1. (101)-oriented alpha-cristobalite SiO2 with a silanol number of 4.9 OH/nm2 (all single silanols), reaction O-Mg(C5H5)* + H2 → O-MgH* + CpH (co-reactant's ligand exchange; following O-H* + MgCp2 → O-Mg(C5H5)* + CpH; the grafted Mg is bonded to one O and one OH of the surface), 1.63 nm² cell: r2SCAN+rVV10 ZPE correction to the activation energy relative to the adsorbed state 0.00 eV, ΔE_ZPE of the TS, referenced to infinitely separated reactants 0.08 eV, ZPE correction to the pre-reaction adsorption energy 0.08 eV, ZPE correction to the reaction energy from separated reactants to separated products 0.16 eV
2. wurtzite GaN (space group P63mc), Be on Ga's site next to P on N's site, charge 0, spin 1/2, about Cs symmetry, nucleus: Ga with 3 N at 1.92 to 1.94 Å and 1 P at 2.24 Å, 2.24 Å from the atom with the most spin, mean of 2 alike: PBEsol on HSE06 geometries net unpaired spin inside the atomic Voronoi polyhedron 0.013 electrons
3. amorphous As2Se3, reaction As-Se + NH3 → As-NH2 + H-Se of one molecule with one As-Se bond, at one 2.42 Å bond picked as typical, with the attacked As bonded to 3 Se, and the leaving Se to 2 As at an angle of 100° to the bond: PBE0-D3(BJ) on r2SCAN+rVV10 geometries (remark: barely checked against measurements; a learned potential made the glass; probably about 0.2 eV too low, to judge by coupled cluster on molecules) saddle-point energy (isolated molecule + pristine glass taken as zero) 1.29 eV, E_act with respect to the molecule's most favorable state next to the bond 1.15 eV
4. Si(001) with an overlayer of SiO2 (model 3), O atom (bonded to 2 Si at 1.64 to 1.65 Å with an angle of 142°; 2.3 Å from the defect's centre; 0.1 Å into the Si from the interface) at a regular Si-Si bond with added O (charge 0; 1.5 Å into the Si from the interface) in a stack: PBEsol ΔSCF on HSE06 geometries (remark: atoms' shifts narrowly missed their lab check; one small model of the interface; includes this model's interface dipole) EB − ⟨EB⟩ for O 1s (average taken inside the amorphous SiO2 without the defect) -1.01 eV, initial-state (IS) core-level shift ΔEIS of O 1s, with the mean binding energy inside the defect-free amorphous SiO2 taken as zero 0.22 eV, ΔBE(O 1s), final-state component, w.r.t. avg. BE inside defect-free a-SiO2 -1.23 eV
5. Si(110), with one H on each top Si atom, reaction Si-H* + SiH3(NiPr2) → Si-SiH3* + HNiPr2 (ligand exchange on a hydrogen-ended surface), 1.25 nm² cell: HSE06-D3(BJ)//r2SCAN+rVV10 (remark: not checked against measurements) forward reaction barrier from the adsorbed state 0.99 eV, ΔE‡ measured from the infinitely separated reactants 0.44 eV, reverse activation barrier measured from the adsorbed final state 0.91 eV, effective energy barrier including the desorption step (largest climb from any state to any later state) 0.99 eV
6. zinc-blende GaP, Ga-on-P antisite, net spin 2 μB at charge 0 and 1 μB at charge -1: HISS (remark: the spin is unsure; such values missed their lab check) PL band width W(0 K) for hole capture by the -1 state 0.19 eV
7. fluorinated silicate glass (SiOF) containing 7 at.% F (Si36F8O68 cell), reaction Si-O + H2S → Si-SH + H-O of one molecule with one Si-O bond, at one 1.62 Å bond picked for a low transition state, with the attacked Si bonded to 1 F and 3 O, and the leaving O to 2 Si at an angle of 122° to the bond: transition-state theory on r2SCAN+rVV10 (remark: not checked against measurements; the glass is a bond-switching model; no tunnelling or back reaction) log₁₀ A (pre-exponential factor A in s⁻¹, with zero-point correction, 25 °C) 13.2, log10 of the reaction rate constant k in s⁻¹ at 400 °C, starting from the molecular precursor state beside the bond 2.1, log10 of the rate in s⁻¹, normalized per bond, at the equilibrium gas loading for 1 bar and 400 °C -5.1, log₁₀ A (pre-exponential factor A in s⁻¹, with zero-point correction, 400 °C) 12.4, log10 of the reaction rate constant k in s⁻¹ at 900 °C, starting from the molecular precursor state beside the bond 6.3, log10 of the rate in s⁻¹, normalized per bond, at the equilibrium gas loading for 1 bar and 900 °C -0.6
8. thermal ALD of CuAl on Al/Cu-terminated η2-CuAl(001) (axes b < c < a) from [CuCl]3, then Al(C2H5)3, doses: 10 Pa for 2 s then 100 Pa for 10 s, with 5 s purges: a mean-field microkinetic model on r2SCAN+rVV10//rev-vdW-DF2 (worse than guessing on published processes) (remark: this model missed its lab check; growth may be false or begin too cold, as the functionals may put it too far downhill; growth from the precursor alone may be false; saturation is unsure, as dense layers rebuild the surface; unlimited, CVD-like growth from an endless supply of gas, off the film's composition; the amount may depend on the film's assumed reach; the co-reactant alone keeps depositing its own metal) net GPC (Al, 300 °C) 180 atoms/nm², net GPC (Cu, 300 °C) 68 atoms/nm², net GPC (Al, 400 °C) 7600 atoms/nm², net GPC (Cu, 400 °C) 80 atoms/nm²
9. a-InGaZnO (In:Ga:Zn = 1:3:2), Zn atom (with a share of the trapped electrons; neighbours O at 1.97, 2.04 and 2.13 Å; nearest metal In at 2.57 Å; 2.4 Å from the defect) at interstitial H (charge -1; as a hydroxyl; nearest metals Zn at 2.4 Å, Zn at 2.4 Å, Zn at 2.4 Å, Ga at 2.6 Å and In at 2.7 Å): LAK ΔSCF on r2SCAN geometries (remark: not checked against measurements; a learned potential made the glass; metals trap two of the electrons, and in HSE06 such forms are almost never as stable as charge +1; includes a lasting rearrangement of the glass; without the cell's charged background, about 0.2 eV higher per unit of positive charge) Zn 2p core-level binding energy shift relative to the Zn average in the defect-free film -0.50 eV
10. Si2H6 on Ir(111) with 1.9 hfac nm⁻² preadsorbed, 1.61 nm² cell, hfac: hexafluoroacetylacetonate: rev-vdW-DF2 (remark: this method missed its lab check on clean surfaces; an adsorbed state may be short-lived; only a state on top of the layer, and a chemisorbed one may have been missed; it may split as it lands) binding energy to the surface (negative if bound) -0.34 eV
11. interfacial oxygen interstitial in coincidence-matched C54-TiSi2(001)/TiN(111) with the TiN slab terminated by N, most stable interstitial site, one solute atom per 1.38 nm², matched at 7:19 surface cells, rotated by 4.2°, TiN strained by -3.1% and -3.6%, with a the shortest axis and c the longest: r2SCAN (remark: not checked against measurements; an idealized interface, with no sites tried inside the TiN) segregation energy referenced to an interstitial site in bulk TiSi2 (negative values favor segregation) -2.60 eV
12. uncovered (0001) face of ruthenium, F atom (bonded to Ti, and to Ru of the surface; F-Ti 1.91 Å, F-surface Ru 2.13 Å) of intact adsorbed TiF4, coverage 0.99 per nm²: r2SCAN on r2SCAN+rVV10 geometries initial-state Bader charge of F (no core hole) -0.67 e, QTAIM charge of F in the presence of the core hole, including the hole's charge -0.03 e, number of electrons gained by the adsorbate on core-hole formation from Bader analysis, which overestimates the charge transfer 0.54